Crystal	Case	Theory	Remark	Result
GaAs(001)-c(4×4)α, otherwise clean	reaction C2H5* + H* → C2H6(g) (recombinative desorption) at the two atoms of one dimer (Ga-C2H5 and As-H), dimer in the middle position of its block, in-plane cell area 1.28 nm²	HSE06-D3(BJ)//r2SCAN+rVV10	r2SCAN+rVV10 missed its lab check on barriers; the surface rearranged as it relaxed	activation barrier 1.51 eV; reverse barrier (from the adsorbed products) 1.96 eV
Si(110) with a single hydrogen atom chemisorbed on each first-layer silicon atom	etch step (*Si)(*SiH)Si(OH)2 + H2O(g) → (*Si)Si(OH)3 + *SiH2 (H2O breaking the Si-Si chain bond; once the site has reacted with 1 H2O), 1.25 nm² slab model	HSE06-D3(BJ)//r2SCAN+rVV10 with a CCSD(T) cluster correction	r2SCAN+rVV10 missed its lab check on barriers	activation barrier (from the adsorbed state) 1.91 eV; transition-state energy (relative to the separated reactants) 1.49 eV; reverse barrier 1.90 eV
hydroxylated α-Al₂O₃(0001), with 15.3 bridging OH per nm²	reaction O-H* + Zr(MeCp)2Me(OMe) → O-Zr(MeCp)2(OMe)* + CH4 (first ligand exchange), lateral cell size 1.37 nm²	HSE06-D3(BJ)//r2SCAN+rVV10	r2SCAN+rVV10 missed its lab check on barriers; a higher saddle may lie on the way; a lower path may exist; crowded by its periodic images	activation barrier (from the adsorbed state) 1.62 eV; transition-state energy (relative to the separated reactants) 0.49 eV; reverse barrier (from the adsorbed products) 2.77 eV; overall barrier (largest rise from any state to a later one, desorption included) 1.62 eV
β-Si3N4(0001) with 6.0 NH2 and 6.0 NH per nm²	etch step (*N)2(*NH)SiBr + HF(g) → (*N)2(*NH)SiF + HBr(g) (HF replacing Br), 1.50 nm² cell	HSE06-D3(BJ)//r2SCAN+rVV10 with a ωB97M-V cluster correction	r2SCAN+rVV10 missed its lab check on barriers	activation barrier (from the adsorbed state) 1.72 eV
hydrogenated amorphous silicon, with 10% H (modelled as H12Si108)	reaction Si-H + HBr → Si-Br + H2 of one molecule with one Si-H bond, mean over 2 typical bonds	PBE0-D3(BJ) on r2SCAN+rVV10 geometries	barely checked against measurements; a learned potential made the glass; probably about 0.2 eV too low, to judge by coupled cluster on molecules; the molecule may have easier ways to react	activation barrier (from the molecule's lowest state beside the bond) 0.13 eV
(111) facet of CaF₂	ligand transfer F* + HBr → Br* + HF, which hands Br to a top Ca atom (originally bonded to 7 F), A = 1.52 nm² per surface cell	r2SCAN+rVV10	this method missed its lab check on barriers; a barrierless path may exist; a higher saddle may lie on the way; the saddle covers only a later part of the step	activation barrier (from the start of the path) 0.07 eV; transition-state energy (relative to the separated reactants) -0.39 eV
H-passivated Ge(110)	reaction Ga(CH3)3(g) + H* → Ga(CH3)2* + CH4(g) (exchange with a surface group; the two bonds swap partners) at a surface Ge atom, lateral cell area of 1.36 nm²	r2SCAN+rVV10	not checked against measurements	activation barrier (from the adsorbed state) 1.03 eV; transition-state energy (relative to the separated reactants) 0.59 eV; reverse barrier (from the adsorbed products) 1.82 eV; overall barrier (largest rise from any state to a later one, desorption included) 1.03 eV
InAs(110) (clean surface)	etch step *In + *AsH2 + HBr(g) → *In-Br + AsH3(g) (HBr turning AsH2 into AsH3; once the site has reacted with 2 HBr), 1.57 nm² slab model	RPBE//r2SCAN+rVV10	not checked against measurements; a higher saddle may lie on the way; a lower path may exist; the saddle covers only a later part of the step	activation barrier (from the adsorbed state) 0.55 eV; transition-state energy (relative to the separated reactants) 0.60 eV